DFT results

We ran DFT (PBE) on the (001) HfZrN2 surface (I41/amd, #141) (4.5 Å thin film) and found that its computed band gap is 0.0 eV.
When a sheet of HfSSe (P-3m1, #164) (2 layers thick) is calculated with PBE0@PBE, the computed band gap is 2.1 eV.
When the (100) InI surface (Cmcm, #63) (7.1 Å thin film) is calculated with PBE0@PBE, the computed band gap is 2.9 eV.
When Au2CoSn (P4mm, #99) is calculated with DFT (PBEsol), the computed band gap is 0.0 eV.